DFT results

| Formula | System | Method | Remark | Result |
|---|---|---|---|---|
| interstitial C near SiO₂ on the (0001) and (000-1) faces of 4H-SiC | 0.6 Å into the amorphous SiO2 from interface 2, the C face, (000-1), of 4H-SiC against SiO2, bonded to 1 C + 2 O at charge +2, bonded to 1 C + 1 H + 1 O + 1 Si at charge -2, Fermi level at the VBM of 4H-SiC, against graphite | HSE | one site in one model; not checked against measurements | ΔHf (q = +2) 0.95 eV |
| O adatom on Rh(211) precovered with 15.0 O atoms per nm² | A = 1.07 nm² | r2SCAN+rVV10//rev-vdW-DF2 | the same calculation in rev-vdW-DF2 missed its lab check on clean surfaces; the search may have missed a lower arrangement of the layer; the slab's lower magnetic state isn't used | formation energy (reference species: H₂O(g), H₂(g)) 1.96 eV; ΔΔE_ads vs. clean surface (positive = weaker binding) 1.85 eV |
| c-CH₂CH₂CH₂CH₂CH₂CH/W(110) | - | optB88-vdW//rev-vdW-DF2 | the same calculation in rev-vdW-DF2 missed its lab check | formation energy (reference species: CH₄(g), H₂(g)) 3.53 eV |
| V_O defect in the interface region of a-SiO₂ on a-InGaZnO₄, interface model 2 | interface 2, depth 4.4 Å into a-SiO₂, first shell of 2 Si, Fermi energy at the a-InGaZnO₄ VBM, molecular O₂ as reference | HSE | one site in one model; not checked against measurements | ΔHf (q = +2) 1.88 eV; ΔHf (q = +1) 4.61 eV; ΔHf (q = 0) 5.13 eV |
| CHCHCHCCH adsorbed on the Hf/N-terminated HfN(100) surface | - | RPBE//rev-vdW-DF2 | the same calculation in rev-vdW-DF2 missed its lab check; the program warned about an electronic state | formation energy (reference species: CH₄(g), H₂(g)) 7.14 eV |
| AlH(CH3)2Br adsorbed on Al-terminated Al3Ti(110) | - | r2SCAN+rVV10//rev-vdW-DF2 | the same calculation in rev-vdW-DF2 missed its lab check; some starts fell apart, so it may be short-lived | formation energy referenced to solid Al and gas-phase HBr, CH₄ and H₂ -1.39 eV |
| substitutional fluorine impurity (F_O) in an amorphous oxide of Ga and Zn in the atomic ratio 1:5 | O site with original O–Zn bond lengths of 1.90, 1.95, 1.99 and 2.06 Å, EF at the CBM, referenced to ½F₂ and ½O₂ | r²SCAN | a learned potential made the glass; not checked against measurements; one site in one model; includes a lasting rearrangement of the glass | charged-state formation energy (q = -1) 0.52 eV |
| Cl-covered (8.5 atoms/nm²), Al/Ni-terminated NiAl(110) surface with one H adatom added | A = 0.94 nm² | rev-vdW-DF2 | this method missed its lab check on clean surfaces | formation energy relative to H₂(g) 0.24 eV; ΔΔE_ads vs. clean surface (positive = weaker binding) 0.55 eV |